O vacancy in the near-interface region of SiO2 on strained Si0.75Ge0.25(001) (matched to Si), 0.9 Å into the Si0.75Ge0.25 from interface 1, total charge 0, reaction: Si-Si + H2 → Si-H + H-Si by r²SCAN+rVV10 (remark: one path at one site in one model; the reactants have a lower arrangement; not checked against measurements) → forward barrier 1.42 eV, reaction energy (final less initial state) -0.60 eV
oxygen atom at a regular site near the amorphous Al2O3/amorphous In3GaZn2O8 interface, 0.6 Å into the amorphous In3GaZn2O8 from interface 2, total charge +1, reaction: O-H → H on another O, sought towards the channel's middle by HISS (remark: one path at one site in one model; not checked against measurements) → forward barrier 0.34 eV, reverse barrier 0.73 eV, reaction energy (final less initial state) -0.40 eV
near-interfacial V_O in an amorphous HfO2/InGaZn4O7 bilayer, both layers amorphous, 1.8 Å into the amorphous InGaZn4O7 from interface 1, total charge +1, reaction: H in the O vacancy → the vacancy + H on a nearby anion by HISS (remark: one path at one site in one model; more than one step, with one saddle converged; not checked against measurements) → forward barrier 1.53 eV
regular Si-O bond near the interface of SiO2 on the polar faces of 4H-SiC, 1.7 Å into the amorphous SiO2 from interface 1, the Si face, (0001), of 4H-SiC against SiO2, total charge 0, reaction: Si-O + H2 → Si-H + H-O by RPBE (remark: one path at one site in one model; not checked against measurements) → forward barrier 2.70 eV, reverse barrier 1.03 eV, reaction energy (final less initial state) 1.67 eV
oxygen atom at a regular site near the amorphous Al2O3/amorphous InGa3Zn2O8 interface, 0.7 Å into the amorphous Al2O3 from interface 1, total charge +1, reaction: O-H → H on another O, sought towards the channel's middle by HSE (remark: one path at one site in one model; the reactants have a lower arrangement; not checked against measurements) → forward barrier 0.39 eV, reaction energy (final less initial state) -1.23 eV
an N vacancy near the interface of Si3N4 on the polar faces of GaN, 1.8 Å into the amorphous Si3N4 from interface 2, the N face, (000-1), of GaN against Si3N4, total charge +2, reaction: H in the N vacancy → the vacancy + H on a nearby anion by HSE (remark: one path at one site in one model; not checked against measurements) → forward barrier 3.11 eV, reverse barrier 1.34 eV, reaction energy (final less initial state) 1.77 eV
regular Ge-O bond near the interface of GeO2 on Ge(001), 1.4 Å into the amorphous GeO2 from interface 1, total charge 0, reaction: Ge-O + HF → Ge-F + H-O by HISS (remark: one path at one site in one model; may include a change elsewhere in the stack; the reactants have a lower arrangement; not checked against measurements) → forward barrier 0.60 eV, reaction energy (final less initial state) -0.12 eV
near-interface regular Hf–O bond, a-HfO2 on a-In2O3, 1.5 Å into the amorphous HfO2 from interface 2, total charge 0, reaction: Hf-O + H2O → Hf-OH + H-O by r²SCAN+rVV10 (remark: one path at one site in one model; the bonds that change differ from those named; not checked against measurements) → forward barrier 0.74 eV, reverse barrier 0.35 eV, reaction energy (final less initial state) 0.39 eV
dangling bond on a Ga atom back-bonded to two As and one O, near the interface between Al2O3 and In0.5Ga0.5As(001) terminated by cations, 0.5 Å into the In0.5Ga0.5As from interface 1, the upper cation-terminated (001) face of In0.5Ga0.5As against Al2O3, total charge -1, reaction: Ga-H + H in a bond of the channel → bare Ga + H2 by HSE (remark: one path at one site in one model; the bonds that change differ from those named; not checked against measurements) → forward barrier 0.50 eV, reverse barrier 0.32 eV, reaction energy (final less initial state) 0.18 eV
near-interfacial V_O in an amorphous HfO2/Al2O3 bilayer, both layers amorphous, 5.5 Å into the amorphous HfO2 from interface 1, total charge +2, reaction: H in the O vacancy + H on a nearby anion → the vacancy + H2 by HSE (remark: one path at one site in one model; the reactants have a lower arrangement; not checked against measurements) → forward barrier 0.25 eV, reaction energy (final less initial state) 0.00 eV
O vacancy adjacent to the Si(001)/SiO2 interface in model 2, 1.4 Å into the Si from interface 1, total charge 0, reaction: Si-Si + H2 → Si-H + H-Si by HISS (remark: one path at one site in one model; may include a change elsewhere in the stack; the reactants have a lower arrangement; not checked against measurements) → forward barrier 2.35 eV, reaction energy (final less initial state) 0.19 eV
non-defective Si–O linkage near the a-SiO2/a-InGaZnO4 heterointerface (model 2), 2.1 Å into the amorphous SiO2 from interface 1, total charge 0, reaction: Si-O + NH3 → Si-NH2 + H-O by r²SCAN+rVV10 (remark: one path at one site in one model; may include a change elsewhere in the stack; not checked against measurements) → forward barrier 1.92 eV, reverse barrier 1.28 eV, reaction energy (final less initial state) 0.64 eV
near-interfacial V_O in an amorphous HfO2/InGaZnO4 bilayer, both layers amorphous, 0.8 Å into the amorphous InGaZnO4 from interface 1, total charge +1, reaction: H in the O vacancy → the vacancy + H on a nearby anion by r²SCAN (remark: one path at one site in one model; may include a change elsewhere in the stack; not checked against measurements) → forward barrier 0.86 eV, reverse barrier 0.96 eV, reaction energy (final less initial state) -0.10 eV
near-interfacial V_O in an amorphous Al2O3/SiO2 bilayer, both layers amorphous, 2.1 Å into the amorphous Al2O3 from interface 1, total charge +1, reaction: H in the O vacancy → the vacancy + H on a nearby anion by HISS (remark: one path at one site in one model; not checked against measurements) → forward barrier 3.25 eV
Ga dangling bond (two As and one O neighbours) near the interface of Al2O3 on Ga-terminated GaAs(001), 0.8 Å into the GaAs from interface 1, the upper cation-terminated (001) face of GaAs against Al2O3, total charge 0, reaction: Ga-H + H′2 → Ga-H′ + HH′ by HISS (remark: one path at one site in one model; the start was held apart, and is no minimum; a doubtful saddle; no saddle lies above both ends; not checked against measurements) → forward barrier 0.00 eV
Si dangling bond back-bonded to two N and one O near the Si4O5N2/Si(001) interface, 4.1 Å into the amorphous Si4O5N2 from interface 1, total charge 0, reaction: Si-Cl + H2O → Si-OH + HCl by r²SCAN+rVV10 (remark: one path at one site in one model; an end point may not be fully relaxed; the path dips below its start; not checked against measurements) → forward barrier 0.72 eV, reaction energy (final less initial state) -0.07 eV
Si dangling bond back-bonded to two Si and one O near the Al2O3/Si(001) interface, 0.6 Å into the Si from interface 1, the upper (001) face of Si against Al2O3, total charge 0, reaction: Si-H + H′2 → Si-H′ + HH′ by RPBE (remark: one path at one site in one model; the same calculation in HSE06 missed its lab check) → forward barrier 1.96 eV, reverse barrier 1.96 eV, reaction energy (final less initial state) 0.00 eV
near-interface regular Ga–O bond, a-Al2O3 on a-InGaZnO4, 2.3 Å into the amorphous InGaZnO4 from interface 1, total charge 0, reaction: among the atoms of Ga-O + HF, a step that breaks Ga-O and O-H and forms O-H by HISS (remark: one path at one site in one model; a more direct path may be much lower; not checked against measurements) → forward barrier 0.41 eV, reverse barrier 0.75 eV
an N dangling bond (backed by three Ga) near the interface of Si3N4 on the polar faces of Al0.25Ga0.75N, 0.9 Å into the Al0.25Ga0.75N from interface 2, the N face, (000-1), of Al0.25Ga0.75N against Si3N4, total charge 0, reaction: N-H + H′2 → N-H′ + HH′ by RPBE (remark: one path at one site in one model; an end point may not be fully relaxed; more than one step, with one saddle converged; not checked against measurements) → forward barrier 0.82 eV
near-interfacial V_O in an amorphous Y2O3/SiO2 bilayer, both layers amorphous, 1.3 Å into the amorphous Y2O3 from interface 1, total charge +1, reaction: H in the O vacancy → the vacancy + H on a nearby anion by r²SCAN (remark: one path at one site in one model; not checked against measurements) → forward barrier 2.75 eV, reverse barrier 0.07 eV, reaction energy (final less initial state) 2.68 eV
vacant O site near the boundary between Al2O3 and GaN(0001), 0.8 Å into the amorphous Al2O3 from interface 1, the Ga face, (0001), of GaN against Al2O3, total charge +1, reaction: H in the O vacancy → the vacancy + H on a nearby anion by r²SCAN (remark: one path at one site in one model; not checked against measurements) → forward barrier 2.48 eV
a regular O atom near the interface of amorphous Al2O3 on amorphous InGaZn4O7, 3.8 Å into the amorphous InGaZn4O7 from interface 2, total charge +1, reaction: among the atoms of O-H, a step that breaks Zn-O, Zn-O and O-H and forms Zn-O and O-H by HSE (remark: one path at one site in one model; a more direct path may be much lower; not checked against measurements) → forward barrier 1.17 eV, reverse barrier 0.75 eV
dangling bond of N3≡Ga• type near the SiO2 interface with both polar faces of Al0.25Ga0.75N, 0.6 Å into the Al0.25Ga0.75N from interface 1, the metal face, (0001), of Al0.25Ga0.75N against SiO2, total charge 0, reaction: Ga• + HF → Ga-F + H by r²SCAN (remark: one path at one site in one model; the released atom ends up bonded, not free; an end point may not be fully relaxed; a doubtful saddle; no saddle lies above both ends; more than one step, with one saddle converged; not checked against measurements) → forward barrier 0.00 eV
an O vacancy near the interface of Hf0.5Zr0.5O2/SiO2 on Si(001), 0.1 Å into the amorphous SiO2 from interface 2, the first interface of SiO2 with Hf0.5Zr0.5O2, total charge 0, reaction: the O vacancy + H2 → 2 H on its cations by RPBE (remark: one path at one site in one model; not checked against measurements) → forward barrier 0.26 eV, reverse barrier 2.34 eV, reaction energy (final less initial state) -2.08 eV
regular Al-O bond near the amorphous Al2O3/bixbyite In2O3(001) interface, 2.8 Å into the amorphous Al2O3 from interface 1, total charge 0, reaction: Al-O + H2 → Al-H + H-O by RPBE (remark: one path at one site in one model; the bonds that change differ from those named; not checked against measurements) → forward barrier 0.81 eV, reverse barrier 0.50 eV, reaction energy (final less initial state) 0.32 eV
threefold-coordinated Si with back bonds to one Ge, one O and one Si near the interface of HfO2/SiO2 on Si-strained Si0.75Ge0.25(001), 0.6 Å into the Si0.75Ge0.25 from interface 1, the upper (001) face of Si0.75Ge0.25 against SiO2, total charge 0, reaction: Si-H + H2O → Si-OH + H2 by RPBE (remark: one path at one site in one model; not checked against measurements) → forward barrier 3.23 eV
C dangling bond (backed by three C) near the interface of SiO2 on diamond(111), 0.8 Å into the diamond from interface 2, total charge 0, reaction: C• + H2 → C-H + H by HSE (remark: one path at one site in one model; not checked against measurements) → forward barrier 0.08 eV, reverse barrier 0.33 eV, reaction energy (final less initial state) -0.24 eV
Ga DB backed by three As atoms near the GaAs(110)/HfO2 interface, 1.0 Å into the GaAs from interface 2, the lower (110) face of GaAs against HfO2, total charge +1, reaction: Ga-H + H in a bond of the channel → bare Ga + H2 by r²SCAN (remark: one path at one site in one model; the bonds that change differ from those named; not checked against measurements) → forward barrier 0.99 eV, reverse barrier 0.66 eV, reaction energy (final less initial state) 0.33 eV